r²SCAN predicts that LaScCo4B4 in P4/mmm has a first-neighbor distance r(Co–B) of 1.96 Å, a nearest-neighbour B–B distance of 2.03 Å, a first-neighbor distance r(Sc–B) of 2.69 Å and a first-neighbor distance r(La–B) of 3.05 Å. r2SCAN+U predicts that Nb3Mo(PO4)6 in R3, rhombohedral has a first-neighbor distance r(P–O) of 1.49 Å, a first-neighbor distance r(Nb–O) of 1.94 Å and a first-neighbor distance r(Mo–O) of 2.09 Å. r²SCAN predicts that MgMnSnS4 in Imma, orthorhombic has a first-neighbor distance r(Mg–S) of 2.42 Å, a first-neighbor distance r(Sn–S) of 2.52 Å and a first-neighbor distance r(Mn–S) of 2.56 Å. r²SCAN predicts that Ac2ZnSnO6 in P21/c, monoclinic has a first-neighbor distance r(Sn–O) of 2.06 Å, a first-neighbor distance r(Zn–O) of 2.11 Å and a first-neighbor distance r(Ac–O) of 2.52 Å. r²SCAN predicts that Y2Pd15Ag2 in R-3m, rhombohedral has a nearest-neighbour Pd–Pd distance of 2.58 Å, a nearest-neighbour Ag–Ag distance of 2.67 Å and a first-neighbor distance r(Y–Pd) of 3.10 Å. r2SCAN+rVV10 predicts that Rb3PrAc2S6 in C2/m, monoclinic has a first-neighbor distance r(Pr–S) of 2.90 Å, a first-neighbor distance r(Ac–S) of 2.99 Å and a first-neighbor distance r(Rb–S) of 3.34 Å. r²SCAN gives W2Mo8Cr in C2/m, monoclinic a first-neighbor distance r(Mo–Cr) of 2.69 Å, a nearest-neighbour Mo–Mo distance of 2.70 Å and a nearest-neighbour W–W distance of 2.72 Å. r2SCAN+rVV10 predicts that TlGaCl5 in P-1 has a first-neighbor distance r(Ga–Cl) of 2.15 Å and a first-neighbor distance r(Tl–Cl) of 2.35 Å.